First-principles data

Formula; Symmetry; Case; Method; Remark; ¹³C hyperfine tensor eigenvalue with the smallest absolute value [MHz]; Intermediate-magnitude principal value of the ¹³C hyperfine tensor [MHz]; ¹³C hyperfine tensor eigenvalue with the largest absolute value [MHz]; Core polarisation term of the ¹³C isotropic HFCC [MHz]
4H-silicon carbide; P63mc, #186; N-for-C substitution adjacent to a P-for-C substitution, 4H polytype, charge +1, spin 1/2, on the hexagonal site of C and the hexagonal site of C, about C1 symmetry, nucleus: C with 4 Si at 1.87 to 1.89 Å, 3.26 Å from the atom with the most spin; HSE06 hybrid DFT; "sensitive to the k-mesh; rough, as it's sensitive to the k-mesh"; 22.4; 22.9; 27.8; -0.54